We ran PBE+D3(BJ) on As2OSe2 (P4/nmm) and found that its formation energy from the elements is -0.28 eV/atom. When Al8C3Ge3 (C2/m) is calculated with PW91 (remark: doubtful: it includes the strain energy of another functional's geometry), the formation energy from the elements is 0.13 eV/atom. When Nb6SiAs (Pm-3) is calculated with DFT (PBE), the formation energy from the elements is -0.37 eV/atom. We ran vdW-DF-C09 on alpha-bismuth ferrite and found that its formation energy from the elements is -1.46 eV/atom. When Ga2Cd3SnO8 (Cm) is calculated with SevenNet-0 (machine-learned potential), the formation energy from the elements is -1.35 eV/atom. When VWSe4 (P-6m2) is calculated with rSCAN (remark: doubtful: it includes the strain energy of another functional's geometry), the formation energy from the elements is -0.72 eV/atom. When a two-dimensional crystal of CdSb2SnS6 is calculated with optB88-vdW, the formation energy from the elements is -0.17 eV/atom. When TaPO (P21/c) is calculated with DFT (PBE), the formation energy from the elements is -1.38 eV/atom. When C15 TaV2 (Fd-3m) is calculated with r2SCAN meta-GGA, the formation energy from the elements is -0.12 eV/atom. When L12 VIr3 is calculated with DFT (PBEsol), the formation energy from the elements is -0.50 eV/atom. When NbMnN (I-4m2) is calculated with DFT (PBE), the formation energy from the elements is -0.52 eV/atom. When NbMnB (P-62m) is calculated with DFT (PBE), the formation energy from the elements is -0.60 eV/atom. We ran PET-OMat-S (machine-learned potential) on TaNbCN (P-6) and found that its formation energy from the elements is -0.68 eV/atom. When ordered Sn0.5Ge0.5Se (Pmn2_1) is calculated with PET-MAD-S 1.6 (machine-learned potential) (remark: doubtful: it includes the strain energy of another functional's geometry), the formation energy from the elements is -0.30 eV/atom. We ran DFT (PBE) on ordered In1.5Al0.5O3 (R3) (remark: doubtful: it includes the strain energy of another functional's geometry) and found that its formation energy from the elements is -1.83 eV/atom. When Co2PtNi (Pmmm) is calculated with r2SCAN meta-GGA, the formation energy from the elements is -0.08 eV/atom.